First-principles data

We ran DFT (r2SCAN) on orthorhombic HfZrCoNi (Amm2, orthorhombic) and found that its cell parameter a is 4.059 Å, its lattice constant b is 3.216 Å, its c is 9.806 Å, its D_calc is 10.05 g/cm³ and its avg. NN distance rNN is 2.635 Å.
When cubic BeZn3Te4 (P-43m, cubic) (biaxially strained by +1.5% in the (001) plane) is calculated with CAM-B3LYP, the theoretical bandgap is 4.95 eV.